DFT results

Calculations on the 193Ir Mössbauer effect in Mn₃Ir (No. 194) with DFT (r2SCAN) yield an isomer shift against Ir metal (Ir) of 0.91 mm/s.

Calculations on Zr₂IrPt₅ (No. 55) with DFT (r2SCAN) yield a mean interband ε2 from 800 to 2500 nm of 22.

Calculations on Ba₆ZrS₈ (No. 225) with r2SCAN+rVV10 yield a formation energy of -2.31 eV per atom.

With DFT (r2SCAN), we obtain for Mg(ClO₄)₂ (No. 14) a quadrupole coupling size (Cl) of 4.84 MHz and a highest NQR line (Cl) of 2.53 MHz.